Computed values

1. TiCoGa5 [P4/mmm, tetragonal], -1% uniaxial strain along [001]: GGA-PBE strain averaged over the two transverse directions 0.321 %
2. MnPdCo2 [P4mm], +0.75% uniaxial strain along [001]: GGA-PBE strain averaged over the two transverse directions -0.367 %
3. ordered ZnSe0.5Te0.5 [P3m1, trigonal], -1.2% uniaxial strain along [0001]: r²SCAN strain averaged over the two transverse directions 0.263 %
4. CoAg [P-6m2, hexagonal], -2.4% uniaxial strain along [1-100]: GGA-PBEsol strain averaged over the two transverse directions 0.879 %
5. TiHf2C2N [I4mm], -1.5% uniaxial strain along [110]: GGA-PBEsol strain averaged over the two transverse directions 0.255 %
6. silicon carbide (SiC) [P-6m2, hexagonal], -1% uniaxial strain along [1-100]: r²SCAN+rVV10 strain averaged over the two transverse directions 0.179 %
7. ordered Hf0.25Zr0.75O2 [P-4m2, tetragonal], +2% uniaxial strain along [110]: GGA-PBEsol strain averaged over the two transverse directions -0.367 %
8. ZnFeSe2 [P-4m2], -1% uniaxial strain along [001]: rev-vdW-DF2 strain averaged over the two transverse directions 0.202 %
9. MgCd5S6 [P31m, trigonal], +1% uniaxial strain along [0001]: r²SCAN strain averaged over the two transverse directions -0.324 %
10. In3AlP3As [P3m1], +0.75% uniaxial strain along [0001]: r²SCAN strain averaged over the two transverse directions -0.159 %
11. TiMoTe4 [P-6m2, hexagonal], +1% uniaxial strain along [1-100]: rev-vdW-DF2 strain averaged over the two transverse directions -0.265 %
12. BaY2Zr [P-6m2], +0.5% uniaxial strain along [1-100]: GGA-PBEsol strain averaged over the two transverse directions -0.143 %
13. cesium manganese chloride (CsMnCl3) [R-3m, rhombohedral], +1.5% uniaxial strain along [1-100]: GGA-PBEsol (remark: not the ground state) strain averaged over the two transverse directions -0.342 %
14. CuAuZn2Ge2 [R3m], -3% uniaxial strain along [0001]: GGA-PBEsol strain averaged over the two transverse directions 1.180 %
15. SbFeO3 [R3m, rhombohedral], +1.5% uniaxial strain along [0001]: r²SCAN strain averaged over the two transverse directions -0.173 %
16. SrCr2As2 [I4/mmm], +3.6% uniaxial strain along [001]: GGA-PBE strain averaged over the two transverse directions -1.221 %